First-principles data

## FeCr2Ti3(PO4)6 in P1
r2SCAN+U results
average Bader charge of Fe: 1.60 e
average Bader charge of Cr: 1.60 e
average Bader charge of Ti: 2.48 e
average Bader charge of P: 3.90 e
average Bader charge of O: -1.48 e

## rhombohedral Ce6PaO12 in R-3, no. 148
r2SCAN+U results
average Bader charge of Ce: 2.19 e
average Bader charge of Pa: 2.91 e
average Bader charge of O: -1.34 e

## tetragonal YPt7Sb2 in I4/mmm, no. 139
DFT-r2SCAN results
average Bader charge of Y: 1.81 e
average Bader charge of Pt: -0.54 e
average Bader charge of Sb: 0.98 e

## orthorhombic Ca6AlSi2 in Immm, no. 71
DFT-r2SCAN results
average Bader charge of Ca: 1.23 e
average Bader charge of Al: -2.47 e
average Bader charge of Si: -2.18 e

## orthorhombic Sr2Ag3Ga2 in Cmcm, no. 63
DFT-r2SCAN results
average Bader charge of Sr: 1.37 e
average Bader charge of Ag: -0.76 e
average Bader charge of Ga: -0.23 e

## monoclinic cobalt metavanadate in P2_1/c, no. 14
r2SCAN+U results
average Bader charge of Co: 1.50 e
average Bader charge of V: 2.35 e
average Bader charge of O: -1.03 e

## orthorhombic silver tantalate in Pnma, no. 62
DFT-r2SCAN results
average Bader charge of Ag: 0.72 e
average Bader charge of Ta: 3.06 e
average Bader charge of O: -1.26 e

## tetragonal RbIn4 in I4/mmm, no. 139
DFT-r2SCAN results
average Bader charge of Rb: 0.72 e
average Bader charge of In: -0.18 e

## tetragonal YZrBi in I4/mmm, no. 139
r2SCAN+rVV10 results
average Bader charge of Y: 1.45 e
average Bader charge of Zr: 0.49 e
average Bader charge of Bi: -1.94 e

## tetragonal Ba5Pd2Ag in I4/mcm, no. 140
DFT-r2SCAN results
average Bader charge of Ba: 0.94 e
average Bader charge of Pd: -1.51 e
average Bader charge of Ag: -1.66 e

## monoclinic Cs2Cd2SnTe4 in C2/m, no. 12
r2SCAN+rVV10 results
average Bader charge of Cs: 0.76 e
average Bader charge of Cd: 0.55 e
average Bader charge of Sn: 0.76 e
average Bader charge of Te: -0.85 e

## Ag2BeSiSe4 in I-4
DFT-r2SCAN results
average Bader charge of Ag: 0.36 e
average Bader charge of Be: 1.64 e
average Bader charge of Si: 2.19 e
average Bader charge of Se: -1.14 e

## orthorhombic ordered CaSe0.8S0.2 in Immm, no. 71
r2SCAN+rVV10 results
average Bader charge of Ca: 1.50 e
average Bader charge of Se: -1.49 e
average Bader charge of S: -1.53 e

## rhombohedral ordered Rb0.375K0.625Br in R-3m, no. 166
r2SCAN+rVV10 results
average Bader charge of Rb: 0.83 e
average Bader charge of K: 0.84 e
average Bader charge of Br: -0.84 e

## trigonal CsGaZrBr6 in P-31c, no. 163
r2SCAN+rVV10 results
average Bader charge of Cs: 0.88 e
average Bader charge of Ga: 0.72 e
average Bader charge of Zr: 2.26 e
average Bader charge of Br: -0.64 e

## monoclinic La2Pd2Si in C2/c, no. 15
DFT-r2SCAN results
average Bader charge of La: 1.40 e
average Bader charge of Pd: -0.99 e
average Bader charge of Si: -0.82 e